Calculated properties

Calculations on the H in-diffusion saddle point for the Al termination of RuAl(100) (9.8 at./nm² of adsorbed H (7 per simulation cell), path linking the weakest-bound atom's most stable surface and subsurface (to 2.15 Å depth) sites, others as surface spectators) with rev-vdW-DF2 yield a maximum host-atom displacement induced by all H atoms in the cell of 0.51 Å and a total host strain energy E_strain from all H atoms in the cell of 1.31 eV.

Calculations on the reaction GeCl4(g) + H* → GeCl3* + HCl(g) (exchange with a surface group; the two bonds swap partners) at a surface Si atom on H-Si(110) surface (A_cell = 1.25 nm²) with HSE06-D3(BJ)//r²SCAN+rVV10 with a CCSD(T) cluster correction (remark: not checked against measurements) yield an energy barrier relative to the adsorbed reactants of 2.74 eV, a transition-state energy relative to the separated reactants of 2.34 eV, a ΔE‡_rev (adsorbed products → TS) of 2.64 eV and an overall energy barrier including desorption (largest rise from any state to a subsequent one) of 2.74 eV.

Calculations on SiH2 adsorbed on bare Ir(111) (coverage 0.98 per nm², reacted: split into SiH (on Ir) and H (on Ir), 1 Si-H bond opened) with vdW-DF2 (remark: the same calculation in r2SCAN+rVV10 missed its lab check) yield a reactive adsorption energy relative to the gas-phase molecule (negative = exothermic) of -3.91 eV.

With HISS, we obtain for H_O (one H on an O site) in amorphous In-Ga-Zn oxide with In:Ga:Zn = 1:3:6 (remark: a learned potential made the glass; not checked against measurements) a std. dev. of ΔE_r per H over sites, vacancy filled from H2 gas, charge 0 when empty and +1 when filled, Fermi level at the conduction band minimum of 0.33 eV and a std. dev. of ΔE_r per H over sites, vacancy filled from H2 gas, charge +2 when empty and +1 when filled, Fermi level at the conduction band minimum of 0.53 eV.

Calculations on the bimolecular gas-phase exchange Pt(CH3)2(CO)2 + AlCl3 → Pt(CH3)Cl(CO)2 + Al(CH3)Cl2 with ωB97X-D3(BJ) yield a ΔS of reaction at 1 bar and 298 K of 16.6 J/(mol K) and a ZPE contribution to the enthalpy of reaction of -2.6 kJ mol⁻¹.

With r²SCAN+SOC, we obtain for D022 TaPd3 (remark: not checked against measurements) a ballistic conductance per unit area across the (001) plane of 0.429 ×10¹⁵ S/m², a ballistic conductance per unit area across the (100) plane of 0.496 ×10¹⁵ S/m², a ballistic conductance per unit area across the (110) plane of 0.537 ×10¹⁵ S/m², a ballistic conductance per unit area across the (101) plane of 0.482 ×10¹⁵ S/m², a ballistic conductance per unit area across the (111) plane of 0.525 ×10¹⁵ S/m² and a ballistic conductance per area, mean over all planes of 0.490 ×10¹⁵ S/m².

Calculations on an O atom (bonded to 3 In and 1 Zn; 2.75 Å from the defect) at interstitial H (charge -1; as a hydroxyl; nearest metals Zn at 2.5 Å, Ga at 2.5 Å, Zn at 2.5 Å, In at 2.6 Å and In at 2.8 Å) in amorphous In-Ga-Zn oxide (In:Ga:Zn = 3:1:1) with DFT-r2SCAN (remark: such values missed their lab check; a learned potential made the glass; it may ionize in a larger cell; metals trap two of the electrons, and in HSE06 such forms are almost never as stable as charge +1; includes a lasting rearrangement of the glass) yield a NQCC C_Q for ¹⁷O of 3.15 MHz and an electric field gradient asymmetry parameter of 0.35.

With DFT-r2SCAN, we obtain for an O atom (bonded to 1 In, 1 Ga and 1 Zn; 3.21 Å from the defect) at an O vacancy holding one H (charge -1; as H on metal; the missing O was bonded to 1 In and 2 Ga; nearest metals Ga at 1.6 Å, Ga at 1.8 Å, In at 2.3 Å, Zn at 3.2 Å and Zn at 3.2 Å) in low-density amorphous InGaZnO4 (4.75 g/cm³) (remark: such values missed their lab check; a learned potential made the glass; metals trap two of the electrons, and in HSE06 such forms are almost never as stable as charge +1) a NQCC C_Q for ¹⁷O of 5.30 MHz and an electric field gradient asymmetry parameter of 0.50.

Calculations on the band of the rock of CH3 bonded to Si (mixed with the antisymmetric Si-C stretch of CH3 bonded to Si; the 3rd highest in wavenumber of 3 such; 3 modes per cell) at the reacting site after the step O-H* + SiMe3(OEt) → O-SiMe3* + EtOH on amorphous SiO2 with 4.1 OH per nm² (1.5 nm² cell) with DFT-PBEsol (remark: not checked against measurements; one small patch, and a learned potential made the glass; the product may have lower forms) yield an out-of-plane IR intensity per cell of 0.4 km/mol.

Calculations on Zr on Y's site in cubic Y2O3 in Ia-3 (charge +1, on the Y site with 6 O at 2.25 to 2.33 Å, atom: O with 1 Zr at 2.11 Å and 3 Y at 2.32 to 2.39 Å, 2.1 Å from the defect) with r²SCAN ΔSCF (remark: such values missed their lab check) yield an O 1s core-level shift (CLS) referenced to the ideal bulk crystal of 0.60 eV, an initial-state component of the oxygen 1s XPS chemical shift, referenced to the defect-free host of 0.68 eV and a ΔE_B(O 1s) due to final-state effects (vs. the pristine host) of -0.08 eV.

With PBEsol on HSE06 geometries, we obtain for a C dangling bond (backed by three Si) with added F (charge -2; 0.1 Å into the 4H-SiC from the interface at the C face (000-1) of 4H-SiC; nearest its centre are C at 0.7 Å, F at 0.7 Å and Si at 2.2 Å) in a stack of SiO2 on the polar planes of SiC (4H polytype, model 3) (remark: atoms' shifts narrowly missed their lab check; one small model of the interface) a defect-induced initial-state O 1s core-level shift for one atom 3.1 Å from the defect center of -1.06 eV, a defect-induced initial-state O 1s core-level shift for one atom 3.2 Å from the defect center of -0.97 eV, a defect-induced C 1s core-level binding energy shift (initial-state approximation, mean of 2 atoms at 3.2 Å from the defect centre, lower-valued of 2 groups there) of -0.87 eV, a defect-induced initial-state C 1s binding-energy shift averaged over 2 atoms 3.2 Å from the defect center (higher-valued of 2 site types at that distance) of -0.72 eV, a defect-induced initial-state Si 2p core-level shift for one atom 3.2 Å from the defect center of -0.86 eV and a defect-induced initial-state Si 2p core-level shift for one atom 3.3 Å from the defect center of -1.26 eV.

With transition-state theory on r²SCAN+rVV10 (no better than guessing on published processes), we obtain for the initial uptake of tricarbonyl(trimethylenemethane)ruthenium after the inhibitor bis(dimethylamino)dimethylsilane (100 Pa; a layer with a one-molecule gap in each cell wherever it stays, which leaves Co(0001) and SiOCH with none) on bare Co(0001) versus methylated amorphous SiO2 (a model of SiOCH), with 2.8 Si-CH3 and 1.4 OH per nm² (precursor at 10 Pa) (remark: this method missed its lab check on sticking probabilities; first steps on ideal surfaces, not a film's selectivity; one patch of a glass that a learned potential made; the limits are for a further step that takes 1 s or no time; the slab may have a lower form; this approach missed its lab check on selectivity; uptake on Co(0001) may be too high; uptake on SiOCH may be too low) a lower limit of log10 of the uptake-rate ratio Co(0001)/SiOCH at 250 °C of 9.7, a lower limit of log10 of the uptake-rate ratio Co(0001)/SiOCH at 350 °C of 8.9, an upper limit of log10 of the uptake rate on Co(0001) over that on SiOCH at 250 °C of 11.1 and an upper limit of log10 of the uptake rate on Co(0001) over that on SiOCH at 350 °C of 12.2.

Calculations on gaseous SiMe3(NHiPr) with PBE0-D3(BJ) yield a d(Si-C), centre to ligand of 1.873 Å, a d(Si-N), centre to ligand of 1.724 Å, an intrinsic atomic orbital (IAO) charge of the central Si atom of 1.30 e and a QTAIM charge on the central Si of 2.94 e.

Calculations on the reaction HfCl4 → HfCl3* + Cl* at a full inhibitor layer of butanethiol (bound by BuSH + OH* → C4H9S* + H2O; 3.3 per nm²) on OH-terminated amorphous HfO2 (6.7 OH nm⁻²) (in-plane cell area 1.19 nm²) with optB88-vdW//r²SCAN+rVV10 (remark: not checked against measurements; an unconfirmed saddle; one patch of a glass that a learned potential made) yield a transition-state energy relative to the separated reactants of -0.86 eV, an activation energy from the adsorbed state of 0.63 eV and a ΔE_TS, inhibited minus uninhibited surface, each at its best site of 1.14 eV.

With DFT-PBEsol, we obtain for interstitial Si in Ni3Si in Pm-3m (remark: the same calculation in r2SCAN missed its lab check on diffusion in compounds; its lowest form is Si on Ni's site plus Ni interstitial) a migration energy of 0.37 eV, a Q (formation plus migration), stoichiometric crystal at 300 °C of 4.61 eV and an activated-state energy for the defect jump, measured from the unreconstructed structure of 0.17 eV.

Calculations on the reaction in which HO2⁻ in water oxidizes the silicon–silicon bond of the Si model cluster SiH2(SiH3)-SiH3 (3 additional explicit waters, etchant concentration 1 mol L⁻¹, via a stepwise oxidation mechanism, not the lowest route located) with PBE0-D3(BJ)/SMD//B3LYP-D4 (remark: this method missed its lab check) yield a Gibbs free energy barrier at 25 °C (largest rise from the reactants or any preceding minimum) of 52.5 kJ mol⁻¹.